A Si atom (bonded to 3 H and N, and to O of the surface) of intact adsorbed trisilylamine on bare α-Al2O3(0001) (coverage 0.73 per nm²) was studied in HSE06 ΔSCF on r²SCAN+rVV10 geometries (remark: not checked against measurements; at best metastable, as a reacted form is lower), where its Si 2p3/2 BE shift from the gas-phase SiH3(NSi2H6) value for Si with bonds to 3 H and N equals -0.09 eV.

Within r²SCAN ΔSCF on r²SCAN+rVV10 geometries, a Si atom (in C3H9Si; bonded to 3 C, and to Pt of the surface) of reacted SiMe3Cl (split into C3H9Si (on Pt) and Cl (on Pt)) on bare Pt(111) slab (coverage 0.94 per nm²) (remark: not checked against measurements; other products may be lower) is found to have a Si 2p3/2 XPS chemical shift vs. Si bonded to 3 C and Cl in TMCS vapor with the work function of the adsorbate-free surface added of -2.10 eV, an initial-state part of the Si 2p3/2 shift (relative to Si bonded to 3 C and Cl in gaseous SiMe3Cl, after adding the adsorbate-free surface's work function) of 0.34 eV and a final-state (screening) part of the Si 2p3/2 shift (relative to Si bonded to 3 C and Cl in gaseous SiMe3Cl, after adding the adsorbate-free surface's work function) of -2.44 eV.

A Si atom (bonded to 2 Cl, and to O of the surface) of intact adsorbed SiCl2 on amorphous SiO2 surface with OH at an areal density of 4.1 nm⁻² (coverage 0.69 per nm²) was studied in HSE06 ΔSCF on r²SCAN+rVV10 geometries (remark: not checked against measurements; one small patch, and a learned potential made the glass; the surface is metastable, as it has a lower form; at best metastable, as a reacted form is lower), where its ΔBE(Si 2p3/2) vs. gas-phase SiCl2 (reference Si bonded to 2 Cl) equals -1.42 eV.

A Si atom (in ClSi; bonded to Cl, and to 4 W of the surface) of reacted Si2Cl6 (split into ClSi (on W), Cl2Si (on W) and 3 × Cl (on W)) on bare W(110) slab (coverage 0.88 per nm²) was studied in RPBE ΔSCF on r²SCAN+rVV10 geometries (remark: not checked against measurements; other products may be lower), where its vacuum-referenced Si 2p3/2 binding-energy shift (work function of the adsorbate-free surface added) vs. gas-phase Si2Cl6 (Si bonded to 3 Cl and Si) equals -4.70 eV.

A Si atom (bonded to O and 3 C) of intact adsorbed SiMe3(OH) on bare (110) face of RuAl (coverage 1.00 per nm²) was studied in r²SCAN ΔSCF on r²SCAN+rVV10 geometries (remark: not checked against measurements; the hole is probably overscreened in this small cell), where its core-level Si 2p3/2 binding-energy shift (relative to Si bonded to O and 3 C in gaseous SiMe3(OH), after adding the adsorbate-free surface's work function) equals -0.25 eV and its final-state (screening) part of the Si 2p3/2 shift (relative to Si bonded to O and 3 C in gaseous SiMe3(OH), after adding the adsorbate-free surface's work function) equals -1.73 eV.

Within RPBE ΔSCF on r²SCAN+rVV10 geometries, a Si atom (bonded to 4 C) of intact adsorbed SiMe4 on bare Rh(111) slab (coverage 1.01 per nm²) (remark: not checked against measurements; the hole is probably overscreened in this small cell) is found to have a core-level Si 2p3/2 binding-energy shift (relative to Si bonded to 4 C in gaseous SiMe4, after adding the adsorbate-free surface's work function) of -0.77 eV.

Within r²SCAN ΔSCF on r²SCAN+rVV10 geometries, a Si atom (in Cl3Si; bonded to 3 Cl, and to 2 O of the surface) of the adsorbed product of the step O-H* + SiCl4 → O-SiCl3* + HCl on HfO2(-111) (monoclinic, hydroxylated, 2.3 terminal OH nm⁻² + 2.3 bridging OH nm⁻²) (coverage 0.76 per nm²) (remark: not checked against measurements; the product may have lower forms) is found to have a ΔBE(Si 2p3/2) vs. gas-phase SiCl4 (reference Si bonded to 4 Cl) of -2.51 eV, an initial-state component of the Si 2p3/2 binding energy shift with respect to Si coordinated by 4 Cl atoms in gaseous SiCl4 of -1.25 eV and a final-state relaxation contribution to the Si 2p3/2 chemical shift from silicon bonded to 4 chlorine atoms in the free SiCl4 molecule of -1.26 eV.

Within r²SCAN ΔSCF on r²SCAN+rVV10 geometries, a Si atom (bonded to H and 3 N, and to N of the surface) of intact adsorbed SiH(NMe2)3 on bare (100) face of TiN (coverage 0.86 per nm²) (remark: not checked against measurements; the hole is probably overscreened in this small cell) is found to have a core-level Si 2p3/2 binding-energy shift (relative to Si bonded to H and 3 N in gaseous SiH(NMe2)3, after adding the adsorbate-free surface's work function) of -1.12 eV and a final-state (screening) part of the Si 2p3/2 shift (relative to Si bonded to H and 3 N in gaseous SiH(NMe2)3, after adding the adsorbate-free surface's work function) of -2.34 eV.

A Si atom (in ClH2Si; bonded to 2 H and Cl, and to Si of the surface) of reacted SiH2Cl2 (split into ClH2Si (on Si) and Cl (on Si)) on adsorbate-free Si(100) with buckled Si-Si dimers in a p(2×2) arrangement (coverage 0.85 per nm²) was studied in r²SCAN ΔSCF on r²SCAN+rVV10 geometries (remark: not checked against measurements; other products may be lower), where its chemical shift of the silicon 2p3/2 binding energy relative to Si with 2 H and 2 Cl neighbours in SiH2Cl2 vapour equals -2.82 eV, its initial-state ΔBE of Si 2p3/2 (reference: Si bonded to 2 H and 2 Cl in SiH2Cl2 vapor) equals -0.57 eV and its Si 2p3/2 XPS shift, final-state part (ref. Si bonded to 2 H and 2 Cl in SiH2Cl2 gas) equals -2.25 eV.

A Si atom (in C6H16NSi; bonded to 2 H and N, and to Co and Si of the surface) of reacted SiH3(NiPr2) (split into C6H16NSi (on Co and Si) and H (on Co and Si)) on clean Si-Co-Si trilayer-terminated CoSi2(111) (coverage 0.91 per nm²) was studied in RPBE ΔSCF on r²SCAN+rVV10 geometries (remark: not checked against measurements; other products may be lower), where its Si 2p3/2 binding energy shift relative to Si bonded to 3 H and N in gas-phase SiH3(NiPr2), with the work function of the adsorbate-free surface added equals -1.41 eV.

A Si atom (in C3H9Si; bonded to 3 C, and to O of the surface) of the adsorbed product of the step SiMe3(NMe2) → SiMe3* + NMe2* on clean (101) face of TiO2 in the anatase structure (coverage 0.86 per nm²) was studied in HSE06 ΔSCF on r²SCAN+rVV10 geometries (remark: not checked against measurements; the product may have lower forms), where its Si 2p3/2 CLS (reference: Si bonded to N and 3 C in SiMe3(NMe2) vapor) equals 0.50 eV.

A Si atom (in C6H18N3Si; bonded to 3 N, and to O of the surface) of reacted SiH(NMe2)3 (split into C6H18N3Si (on O and Zn) and H (on Ga)) on clean amorphous InGaZnO4 (coverage 0.86 per nm²) was studied in HSE06 ΔSCF on r²SCAN+rVV10 geometries (remark: not checked against measurements; one small patch, and a learned potential made the glass; other products may be lower), where its core-level Si 2p3/2 binding-energy shift (relative to Si bonded to H and 3 N in gaseous SiH(NMe2)3) equals 1.37 eV.